compound; space group; case; method; remark; electron affinity χ [eV]; experiment
Bi14MoO24; P1; (1-11) surface, ending in BiO over Bi2O3, from the bulk band edges; HSE06; -; 2.06; -
Mg2CdTeSe2; Cmc21; (100) surface, ending in CdTe over MgSe, from the bulk band edges; HSE06; -; 3.73; -
Ag3TaTe4; P-43m; (110) surface, ending in half a plane of Ag2Te2 over AgTaTe2, from the bulk band edges; r²SCAN+rVV10; -; 3.15; -
Bi2OSe2(102); P4/nmm; Se termination above Se and O, from the bulk band edges; r²SCAN+rVV10; -; 4.96; -
Au2MgO4Pt(001); P2/m; 2 Au termination above 2 O, from the bulk band edges; r²SCAN; -; 5.03; -
layered perovskite Nb2O7Sr2(150); Cmc21; SrO2 termination above Nb, from the bulk band edges; r²SCAN; -; 3.34; -
IS8Si2Tb3(110); C2/c; I termination above Tb, from the bulk band edges; HSE06; 4f levels left out; 3.60; -
CdMg5O6(131); C2/m; O termination above Mg5CdO4, from the bulk band edges; r²SCAN; -; 1.26; -
YCuO3; Pbcm; (010) surface, ending in YO2 over Cu, from the bulk band edges; r²SCAN; -; 4.84; -
BaMnO6SrW(111); F-43m; a half-occupied layer of Mn termination above SrO3, from the bulk band edges; HSE06; -; 1.08; -
double perovskite IrNaNd2O6(001); -; 0.5 O (out of 2 O) termination above NdO, NdO, 2 O, NaIr, 2 O, NdO, NdO, 2 O and NaIr, from the bulk band edges; r²SCAN; 4f levels left out; 4.46; -
CoLa3O6(110); Cmc21; O termination above La, O and Co, from the bulk band edges; HSE06; -; 1.89; -
Al2O4Pb(100); Ama2; PbO termination above AlO, from the bulk band edges; HSE06; -; 1.80; -
NaTmS2; R-3m; (0001) surface, ending in half a plane of Na over S, from the bulk band edges; HSE06; 4f levels left out; 0.36; -
Ti3Ni4Sb4; I-42m; (001) surface, ending in half a plane of Ni over TiSb2, from the bulk band edges; r²SCAN; -; 3.93; -
Ba3OSb4(001); P21/c; Ba termination above Ba and Sb, from the bulk band edges; HSE06; -; 1.95; -
CsFO7P2Si(001); P21; O termination above Cs, from the bulk band edges; HSE06; -; 0.28; -
AsBBa3S7(010); Pnma; a half-occupied layer of S termination above a half-occupied layer of S and Ba3BAsS3, from the bulk band edges; HSE06; -; 3.83; -
Ba4SrSn5O15; P4/mmm; (001) surface, ending in SnO2 over BaO, SnO2, BaO, SnO2 and SrO, from the bulk band edges; HSE06; -; 3.92; -
β-Cl4Re(011); -; Cl termination above Cl, Cl and Cl, from the bulk band edges; HSE06; -; 5.07; -
Cu2S2Se2SiZn(111); Fmm2; a half-occupied layer of Zn termination above S, from the bulk band edges; HSE06; -; 3.98; -
cotunnite-type SrH2; Pnma; (001) surface, ending in H over Sr, from the bulk band edges; HSE06; -; 0.78; -
O4PbSr2(010); Pbam; O termination above Sr, from the bulk band edges; HSE06; -; 2.47; -
PbSe; P63mc; (10-10) surface, ending in Se over 2 Pb, from the bulk band edges; HSE06; -; 4.28; PbSe (Fm-3m): electron affinity 4.2 eV